Calculated properties

alpha-Al2O3 (space group R-3c), Hf on Al's site next to interstitial H, charge -2, C1 symmetry by r²SCAN → bond length H-Al (at the defect) 1.637 Å, net spin moment 0 μB